Task: estimate the SevenNet-l3i5 (machine-learned potential) result for OsMoTa<sub>2</sub> [Fm-3m] ((001)-plane biaxial strain: +1.5%).
Answer: energy relative to the unstrained structure 3.819 meV/atom and average in-plane normal stress (+ tensile, − compressive) 2.542 GPa